[DD-r2SCAN] monoclinic Ga2O3, zinc substitutional on gallium complexed with a titanium substitutional on gallium, in its lowest form at each charge (remark: the supercell may bias an open shell's anisotropy; not checked against measurements): dE_f/dε_∥ ((001) biaxial strain, tension positive, charge state -1, EF = E_VBM) = -122 meV/%, strain coefficient of the formation energy for uniaxial stress along [100], tension positive, charge state q = -1, EF = VBM = -21 meV/%